Simulation summary

compound, symmetry, case, functional, lowest frequency by r2SCAN with dispersion forces among the optical phonons at the zone's centre and the waves that double the cell [cm⁻¹]
NaAgI₂, P4/mmm, element: Ag, r2SCAN+rVV10, -22